DFT results

CH3NCH2* dissociation to CH3NCH* + H* on the HfN(100) surface exposing both Hf and N by r2SCAN+rVV10//rev-vdW-DF2 (remark: the same calculation in rev-vdW-DF2 missed its lab check; the program warned about an electronic state) -> activation barrier relative to the adsorbed reactant 0.77 eV, apparent activation barrier, referenced to the gas-phase reactant -1.67 eV
bare W(110), F atom (in F5W; bonded to W, and to W of the surface; one of 4 alike) of the adsorbed product of the step WF6 → WF5* + F*, coverage 0.88 per nm² by RPBE ΔSCF on r2SCAN+rVV10 geometries (remark: its lab check passed, but had no case like this; the product may have lower forms) -> F 1s BE (vs. EF, one-point calibration to experiment) 684.48 eV
gas-phase reaction NHNH → H2 + N2 by r2SCAN+rVV10//PBE0-D3(BJ) (remark: not checked against measurements) -> ΔH_rxn at 298 K -180.3 kJ/mol
SiF4/θ-TaN(0001), bare Ta termination, intact molecule, surface coverage 1.12 nm^-2 by r2SCAN+rVV10 (remark: the surface is metastable, as it has a lower form; at best metastable, as a reacted form is lower in r2SCAN+rVV10) -> net Bader charge of the adsorbate -1.24 e, work function shift upon adsorption 0.16 eV
silicon, interstitial Ti atom, q = +1, 3 unpaired spins, without phonon-carrier scattering by PBEsol (partly with r2SCAN force constants) + T-matrix and Boltzmann transport (remark: the same calculation in r2SCAN missed its lab check on dopants that give free carriers; leaves out scattering by the defect's spin or reorientation) -> lattice thermal conductivity (LTC) with 1 × 10^17 defects/cm^3 at T = 300 K 131 W m-1 K-1, lattice thermal conductivity at 300 K for a defect concentration of 1 × 10¹⁸ cm⁻³ 130 W m-1 K-1, lattice thermal conductivity (LTC) with 1 × 10^19 defects/cm^3 at T = 300 K 121 W m-1 K-1, phonon thermal conductivity at 300 K and a defect density of 1 × 10²⁰ cm⁻³ 82.8 W m-1 K-1, κph (T = 300 K, n_def = 1 × 10²¹ cm⁻³) 35.8 W m-1 K-1
reaction cyclo[C(CH2CH3)(SiCl3)CHCHCHCH]* → (EtCp)* + SiCl3* on Ni/Si-terminated NiSi(010) (axes b < a < c) by harmonic transition-state theory on rev-vdW-DF2 (remark: this method missed its lab check on barriers; the barrier may be too low, as DFT didn't follow the whole path) -> log10 of the forward rate coefficient in s⁻¹ at 200 °C -4.5, log10 of the forward rate coefficient in s⁻¹ at 300 °C -1.1, log10 of the forward rate coefficient in s⁻¹ at 400 °C 1.3, log10 of the reverse rate constant in s⁻¹ at 300 °C, per site at unit coverages -8.9, log₁₀ of the surface reaction probability per collision from the gas phase at 300 °C -2.7
N diffusion into the Cu(111) surface, 2.0 nitrogen atoms nm⁻², surface to subsurface (depth ≤ 2.15 Å), most stable site in each region by rev-vdW-DF2 + harmonic transition-state theory -> log10 k (k in s⁻¹) at 200 °C 6.2, log10 k (k in s⁻¹) at 300 °C 7.4, log10 k (k in s⁻¹) at 400 °C 8.2
Ni in place of one Mo atom 0.6 Å below the Si-terminated Mo3Si(110) surface by r2SCAN+rVV10 on rescaled rev-vdW-DF2 geometries (remark: the same calculation in rev-vdW-DF2 missed its lab check on pure metals) -> substitutional incorporation energy of Ni from its ferromagnetic elemental solid, with the displaced Mo placed in solid Mo 0.62 eV, impurity segregation energy, E(this site) − E(same site type 4.1 Å deep) -0.68 eV
a-InGaZnO (In:Ga:Zn = 2:1:1), Ga atom (bonded to 4 O; 3.01 Å from the defect) at an O vacancy holding two H (charge +2; as one H on metal and a hydroxyl; the missing O was bonded to 1 In, 1 Ga and 1 Zn; nearest metals Ga at 1.8 Å, Zn at 2.1 Å, In at 2.1 Å, Ga at 3.0 Å and Zn at 3.6 Å) by r2SCAN (remark: such values missed their lab check; a learned potential made the glass; includes a lasting rearrangement of the glass) -> gallium-71 quadrupolar coupling C_Q 24.7 MHz, ηQ 0.33
reaction Ir(cod)(Cp)* + O* → Ir(Cp)* + cyclo[CH(O)CH2CH2CHCHCH2CH2CH]* on Ir(211), cod: 1,5-cyclooctadiene by r2SCAN+rVV10//rev-vdW-DF2 (remark: this method puts whole depositions too far uphill) -> reaction energy E_rxn, non-interacting separate adsorbates -2.85 eV
polar orthorhombic (Pca21) Hf0.5Zr0.5O2 with Sr on 6.25% of the cation sites and compensating vacancies on 3.12% of the O sites, stress-free, one quasi-random Hf15Zr15Sr2O62 cell, uniform polarization reversal with oxygen crossing the cation planes, through Pbcm by r2SCAN+rVV10 (remark: not checked against measurements) -> switching barrier Eb 130.5 meV per formula unit, ΔE between final and initial polarization states, E_final − E_initial, with dopants kept on their original sites 0.6 meV per formula unit, spontaneous polarisation along c, taken as half the switched charge 62.4 μC/cm²
hafnium silicate [I4_1/amd, no. 141], Hf vacancy, charge -3, spin 1/2, about Cs symmetry, nucleus: O with 1 Si at 1.61 Å and 2 Hf at 2.13 to 2.30 Å, 2.74 Å from the atom with the most spin, mean of 2 alike by HSE06 (remark: this charge is never the stable one) -> ¹⁷O HFC principal value Aii (lowest in magnitude) 3.06 MHz, ¹⁷O HFC principal value Aii (second largest in magnitude) 3.26 MHz, oxygen-17 hyperfine interaction tensor eigenvalue farthest from zero -9.39 MHz, core-polarization contribution to the ¹⁷O isotropic hyperfine coupling constant 3.22 MHz
YAl2 [Fd-3m, no. 227], Al-rich by 0.2 at.% by r2SCAN + dilute-defect thermodynamics (remark: this method missed its lab check on diffusion in compounds) -> Q_eff (E_f + Em) for diffusion via Al vacancies at 300 °C 3.28 eV, Q_eff (E_f + Em) for diffusion via Y vacancies at 300 °C 1.15 eV, apparent diffusion activation energy at 300 °C, Al antisite–vacancy complex mechanism, formation plus migration 2.13 eV, apparent diffusion activation energy at 300 °C, Y antisite–vacancy complex mechanism, formation plus migration 7.22 eV, effective activation energy for divacancy-mediated diffusion at 300 °C (formation + migration) 3.48 eV, effective activation energy for diffusion via the Al interstitial at 300 °C (formation + migration) 3.54 eV
AlF2 on Al-terminated RuAl(100) by rev-vdW-DF2 (remark: this method missed its lab check) -> formation energy with Al(s), HF(g) and H2(g) as reference states -3.75 eV
non-crystalline silicon oxycarbide containing 9 atom % C but no H (simulation cell Si42C10O64), reaction Si-C + HF → Si-F + H-C of one molecule with one Si-C bond, minimum encountered when sampling such bonds by r2SCAN+rVV10 (remark: barely checked against measurements; the glass is a bond-switching model; probably about 0.2 eV too low, to judge by coupled cluster on molecules) -> E(TS) − E(free molecule) − E(empty glass) 0.72 eV
solid Zn2(C8H18NO)2(Et)2 (C8H18NO has SMILES CC(CN(C)C)C(C)(C)[O-]), molecular crystal, space group P21/c, 2 formula units per primitive cell by rev-vdW-DF2 -> average Zn–O bond length 2.012 Å, average Zn–C bond length 1.978 Å, average Zn–N bond length 2.219 Å, nearest H–H distance between neighbouring molecules 2.21 Å, shortest intermolecular d(C···H) 2.87 Å, nearest C–C distance between neighbouring molecules 3.60 Å
the gas-phase protolysis BBr3 + HCOOH → BBr2OCHO + HBr by CCSD(T)//ωB97X-D3(BJ) -> heat of reaction ΔH at 298 K -25.2 kJ/mol
the reaction MoOBr* → MoO* + Br* on Mo(111) by harmonic transition-state theory on r2SCAN+rVV10//rev-vdW-DF2 (remark: the same calculation in rev-vdW-DF2 missed its lab check on barriers) -> log10 of the forward rate coefficient in s⁻¹ at 200 °C 9.1, log10 of the forward rate coefficient in s⁻¹ at 300 °C 9.8, log10 of the forward rate coefficient in s⁻¹ at 400 °C 10.3, log10 of the reverse rate constant in s⁻¹ at 300 °C, per site at unit coverages 8.6
a-InZnO (In:Zn = 1:3), O atom (bonded to 1 In and 3 Zn; 2.99 Å from the defect) at interstitial H (charge -1; as a hydroxyl; nearest metals In at 2.3 Å, Zn at 2.4 Å, Zn at 2.6 Å, In at 2.7 Å and Zn at 2.7 Å) by LAK on r2SCAN geometries (remark: such values missed their lab check; a learned potential made the glass; it may ionize in a larger cell; metals trap two of the electrons, and in HSE06 such forms are almost never as stable as charge +1; the sign means little, as η is near 1) -> ¹⁷O quadrupolar coupling constant C_Q 3.19 MHz
Al6Re [Cmcm], Re on Al's site paired with one Al vacancy by RPBE (remark: not checked against measurements) -> binding energy (positive if bound) for Al vacancy and Re on Al's site -0.01 eV
a-InGaZnO (In:Ga:Zn = 3:1:2), O atom (bonded to 4 In at 2.14 to 2.31 Å), undefected host, quenched structure no. 1 by LAK on r2SCAN geometries (remark: such values missed their lab check; a learned potential made the glass; the sign means little, as η is near 1) -> ¹⁷O quadrupolar coupling constant C_Q -2.24 MHz
gaseous Li(dmae), name: (2-dimethylaminoethoxo)lithium by ωB97M-V without VV10//ωB97X-D3(BJ) (remark: not checked against measurements) -> mean static electronic polarizability ⟨α⟩ 10.9 Å³
clean (001) surface of silicon with 2×1 periodicity, reaction Si2H6(g) → Si2H5* + H* (dissociative adsorption; Si2H5 goes to the C atom and H to the Si atom) at the two atoms of one dimer (bare Si and bare C), in-plane supercell area 2.36 nm² by r2SCAN+rVV10 (remark: this method missed its lab check on barriers) -> activation energy from the adsorbed state 0.09 eV, apparent activation energy (TS relative to the separated reactants) -0.37 eV, reverse reaction barrier 2.06 eV, overall barrier height, largest energy difference between any state and a later, higher one 0.09 eV
gaseous Al(AsH3), name: (arsine)aluminium by ωB97M-V//ωB97X-D3(BJ) -> spin multiplicity of the ground state 2
β-Si3N4(0001) with 6.0 NH2 and 6.0 NH per nm², etch step (*N)2(*NH)Si(NH2) + HF(g) → (*N)2(*NH)SiF + NH3(g) (HF replacing NH2), 1.50 nm² cell by ωB97M-V//r2SCAN+rVV10 (remark: not checked against measurements) -> binding energy of the reactant on the surface before reaction (negative if bound) -0.67 eV, reaction energy from the separated reactants to the separated products -0.99 eV, reaction energy before product desorption, relative to the separated reactants -1.29 eV, ΔE_des of the gaseous product 0.30 eV
amorphous SiO2 with a surface OH concentration of 4.1 per nm², reaction O-H* + Si(nPr)(OMe)3 → O-Si(nPr)(OMe)2* + MeOH (first ligand exchange), in-plane supercell area 1.45 nm² by rev-vdW-DF2//r2SCAN+rVV10 (remark: r2SCAN+rVV10 missed its lab check on barriers; one patch of a glass that a learned potential made) -> activation energy from the adsorbed state 1.41 eV, apparent activation energy (TS relative to the separated reactants) 0.05 eV, activation energy of the reverse reaction starting from the adsorbed products 1.37 eV, effective energy barrier including the desorption step (largest climb from any state to any later state) 1.41 eV
polar o-phase (Pca21) Hf0.5Zr0.5O2 (101) film with 8 layers of metal ions and vacuum on both sides, polar axis c, Hf and Zr in alternate planes, at -1.5% biaxial strain, bare, faces named by its polarization as cut by HSE06 on r2SCAN+rVV10 geometries (remark: not checked against measurements; the film left that phase as it relaxed, and what it became depends on the search) -> (E_slab − N·E_bulk)/(2A), with E_bulk at the same strain as the slab 1.773 J/m², energy with respect to strain-free monoclinic bulk (P21/c) 579.2 meV per cation, vacuum level (VL) offset of the +P face with respect to the −P face 0.20 eV
V_O near the interfaces of SiO2 on polar-terminated GaN, depth 0.7 Å in a-SiO2 from interface 1 with the Ga face (0001) of GaN, site with 2 Ga and 1 Si neighbours by TASK (remark: one site in one model; the same calculation in HSE06 missed its lab check) -> energy of the +2/0 transition level relative to the valence-band edge of GaN 1.30 eV, energy of the 0/-1 transition level relative to the valence-band edge of GaN 2.76 eV
monoclinic HfO2 [P21/c], Be on Hf's site, net spin 0 μB at charge 0 and 1 μB at charge -1, in a metastable form at charge 0 by r2SCAN (remark: it has rearranged away from the named sites; the same atoms are lower as another defect; one charge is never the lowest (negative U); from an extrapolated curve; such values missed their lab check) -> reorganization energy in charge state 0, from the optimized geometry of charge state -1 0.89 eV, reorganization energy in charge state -1, from the optimized geometry of charge state 0 4.05 eV
AlH2(N(CH3)2) on the Al/Ir termination of IrAl(110) by r2SCAN+rVV10//rev-vdW-DF2 (remark: the same calculation in rev-vdW-DF2 missed its lab check on binding energies; a bond is so stretched that an adsorbate may be little more than its pieces) -> Gibbs free energy change on adsorption (harmonic) at 200 °C and 10 Pa -3.01 eV, Gibbs free energy change on adsorption (harmonic) at 300 °C and 10 Pa -2.76 eV, Gibbs free energy change on adsorption (harmonic) at 400 °C and 10 Pa -2.51 eV
gas-phase dissociation GaH2(SMe)⁻ → GaH(SMe)⁻ + H by ωB97M-V//ωB97X-D3(BJ) (remark: not checked against measurements) -> dissociation energy at 0 K 1.98 eV
α-quartz germanium dioxide, interstitial Mo atom by DD-RSH-CAM (remark: a lower state may be missing; this method missed its lab check on levels) -> zero-phonon line for electron capture in charge state +4 4.42 eV, reorganisation energy λ for electron capture by a centre of charge +4 1.00 eV, photoluminescence peak energy for radiative recombination of a conduction-band electron with the defect in charge state +4 3.42 eV, emission FWHM at 300 K for electron capture in charge state +4 0.69 eV